BiIn$_{2}$P (P4mm, #99) / GGA-PBEsol / density of states within about 0.4 eV of the Fermi energy: 0.301 states/eV per atom / alloy formation enthalpy from the P4/nmm parent compounds InBi and InP: 40.39 meV atom⁻¹
TiRuNiAl (P4mm), (110) surface, 10.7 Å film / r²SCAN (remark: doubtful: it includes the strain energy of another functional's geometry) / γ$_{surf}$: 2.03 J m⁻²
GeSi$_{2}$N$_{4}$ (Cc, #9), $\mathrm{Sb_{Si}}$ (site 2 of 2), 1 in 8 / HSE / theoretical largest gap near E$_{F}$: 1.573 eV / theoretical electronic gap between occupied and empty levels: 0.733 eV / largest local magnetic moment (spin contribution): 0.185 Bohr magnetons
MoTaC$_{2}$ (P$\bar{6}$m2, #187), $\mathrm{N_{C}}$, 1 in 24 / GGA-PBE / substitutional energy: -1.68 eV
VTa$_{5}$C$_{6}$ (P$\bar{3}$m1, #164), $\mathrm{W_{Ta}}$ (site 3 of 3), 6.67% W / GGA-PBE / density of states within about 0.4 eV of the Fermi energy: 0.379 states/eV per atom
ordered MoS$_{1.25}$Te$_{0.75}$ (P3m1, #156), $\mathrm{V_{Mo}}^{0}$ (site 1 of 4), 36-atom cell, from the pure elements / r²SCAN (remark: doubtful: it includes the strain energy of another functional's geometry) / defect formation energy: 4.02 eV
Ga$_{3}$ScO$_{6}$ (Cm, #8), $\mathrm{V_{O}}^{0}$ (next to 3 Ga), 30-atom cell, from the pure elements / GGA-PBE / defect formation energy: 3.95 eV
NbTaCN (P3m1, #156) / GGA-PBEsol / lattice parameter a: 2.978 Å / c lattice constant: 5.702 Å
rock-salt LuS (Fm$\bar{3}$m, #225), (001) surface, 13.3 Å film / GGA-PBEsol / ⟨d$_{NN}$⟩: 2.602 Å / vertical distance between the film's topmost and bottommost nuclei: 10.99 Å / smallest interatomic separation: 2.523 Å
Ti$_{4}$GeC$_{3}$ (P$\bar{4}$3m, #215), $\mathrm{As_{Ge}}$, 1 in 4 / DFT-LDA / substitutional energy: -1.76 eV
rock-salt CaTe, (110) surface, 15.6 Å film / revPBE (remark: doubtful: it includes the strain energy of another functional's geometry) / γ$_{surf}$: 0.51 J m⁻²
ordered Hf$_{0.5}$Zr$_{0.5}$O$_{2}$ (P$\bar{4}$m2, #115), $\mathrm{Zr_{i}}^{0}$, 24-atom cell / GGA-PBE / theoretical largest gap near E$_{F}$: 1.909 eV / theoretical electronic gap between occupied and empty levels: 1.162 eV